Simulation summary

Ba2ZrNb4O9 (barium zirconium niobium oxide) (P4/mmm, tetragonal) | DFT (r2SCAN) | computed band gap: 0.00 eV
CuGa2Si2As5 (P1) | hybrid DFT (HSE06) | computed band gap: 0.93 eV
Zr2CHF (P3m1, trigonal) | r2SCAN+rVV10 | volume: 12.0 Å³ per atom
Li2MgSi (lithium magnesium silicide) (Fm-3m, cubic) | DFT (r2SCAN) | highest vibration at Γ, without the longitudinal shift: 404 cm⁻¹ | lowest optical vibration: 178 cm⁻¹ | root-mean-square frequency of the vibrations: 293 cm⁻¹
Ta2B3Se (P-3m1, trigonal) | vdW-DF3-opt2 | volume: 12.0 Å³ per atom
CsScCl3 (cesium scandium chloride) (P63/mmc, hexagonal) | DFT (r2SCAN) | density: 3.25 g/cm³ | cohesive energy: 4.02 eV/atom
Sr3TiNb2O10 (strontium titanium niobium oxide) (Cmcm, orthorhombic) | DFT (r2SCAN) | electronic permittivity: 4.91 | lowest optical vibration: -91 cm⁻¹ | highest vibration at Γ, with the longitudinal shift: 846 cm⁻¹
Tl2HgS2 (thallium mercury sulfide) (P21/c, monoclinic) | hybrid DFT (HSE06) | computed least direct gap: 2.03 eV | computed band gap with spin-orbit coupling: 1.46 eV
Cs2Bi2Al2O7 (P-3m1) | hybrid DFT (HSE06) | computed least direct gap: 4.81 eV | density: 5.33 g/cm³ | energy above competing phases: -33 meV/atom
GaSbO4 (Cmmm, orthorhombic) | r2SCAN+rVV10 with independent particles and HSE06's gap, where absorption reaches 1 per μm (remark: 0.74 eV above the gap) | photon energy at which absorption reaches 1 per μm: 3.86 eV
gamma-Ca3P2O8 | DFT (r2SCAN) | electronic permittivity: 3.03 | lowest optical vibration: -46 cm⁻¹ | highest vibration at Γ, with the longitudinal shift: 1196 cm⁻¹
FeGeSe2 (Pmn21, orthorhombic) | DFT (r2SCAN) | volume: 24.2 Å³ per atom
CsLu2F7 (cesium lutetium fluoride) (Cmmm, orthorhombic) | DFT (r2SCAN) (remark: without LO-TO splitting) | top optical phonon: 504 cm⁻¹
RbBrF2 (R-3m, rhombohedral) | r2SCAN+rVV10 | density: 4.22 g/cm³ | cohesive energy: 2.92 eV/atom
CaPd2Si2 (calcium palladium silicide) (I4/mmm, tetragonal) | r2SCAN, from the optical spectrum | plasma energy of the free electrons: 5.31 eV
Li-Ga compound LiGa3 (P63/mmc, hexagonal) | DFT (r2SCAN) | density: 5.51 g/cm³ | cohesive energy: 2.66 eV/atom | states at Fermi level: 0.349 per eV per atom
Li2GeI4 (Fmm2, orthorhombic) | DFT (r2SCAN) | density: 4.38 g/cm³ | energy above competing phases: 36 meV/atom | cohesive energy: 2.61 eV/atom
YPaAl2C3 (P21/m) | DFT (r2SCAN) | spin polarisation of the current, negative for the minority spin: 0.0 % | lowest plasma frequency of any direction: 0.24 eV | highest plasma frequency of any direction: 0.42 eV | resistivity times mean free path: 846.3 10⁻¹⁶ Ω m² | resistivity times mean free path, along the best axis: 543.0 10⁻¹⁶ Ω m² | root-mean-square Fermi velocity: 1.61 10⁵ m/s
NbMoSeS2 (P21/m) | DFT (r2SCAN) | computed band gap: 0.00 eV
InPb2SbO6 (R3, rhombohedral) | r2SCAN, averaged at 300 K | mean hole mass: 2.03 mₑ
LaAuSi (I41md) | DFT (r2SCAN) | volume: 23.4 Å³ per atom
PbLa2Se4 (lead lanthanum selenide) (I-42d, tetragonal) | r2SCAN+rVV10 (remark: without LO-TO splitting) | top optical phonon: 172 cm⁻¹
OsSb2 (osmium antimonide) (Pnnm, orthorhombic) | Boltzmann equation in r2SCAN | mean lattice thermal conductivity at 300 K by the Boltzmann equation in r2SCAN: 25.49 W/(m K)
In2Zn2N3F (P-4m2, tetragonal), start: r²SCAN | G0W0 from r2SCAN | least direct gap by G0W0 from r2SCAN: 1.31 eV | excess of the least direct gap over the band gap by G0W0 from r2SCAN: 0.00 eV